Simulation summary

| Formula | Case | Functional | Remark | Result |
|---|---|---|---|---|
| a Si vacancy near the interface of Al2O3 on 4H-SiC(0001) | 0.8 Å into the 4H-SiC from interface 1, the Si face, (0001), of 4H-SiC against Al2O3, at a site bonded to 3 C + 1 O | HSE06 hybrid DFT | one site in one model; a metastable level; the defect moves or rebonds away from this site; a broken-symmetry spin state; this method missed its lab check; includes rebonding | optical charge-transition level from charge +1 to 0, relative to the 4H-SiC VBM 3.12 eV; E(q = 0, geometry of q = +1) − E(q = 0, relaxed geometry) 0.80 eV; optical charge-transition level from charge 0 to +1, relative to the 4H-SiC VBM 1.56 eV; E(q = +1, geometry of q = 0) − E(q = +1, relaxed geometry) 0.76 eV; offset ΔQ of the potential energy minima in the configuration coordinate diagram, +1/0 5.5 amu^½ Å |
| N on Si's site near the interface of SiO2 on the polar faces of 4H-SiC | 0.6 Å into the 4H-SiC from interface 2, the C face, (000-1), of 4H-SiC against SiO2, at a site bonded to 4 C | HSE06 hybrid DFT | one site in one model; one charge is only metastable; includes a wider rearrangement of the stack; this method missed its lab check; includes rebonding | optical charge-transition level from charge -3 to -2, relative to the 4H-SiC VBM 2.99 eV; E(q = -2, geometry of q = -3) − E(q = -2, relaxed geometry) 1.05 eV; offset ΔQ of the potential energy minima in the configuration coordinate diagram, -2/-3 1.5 amu^½ Å |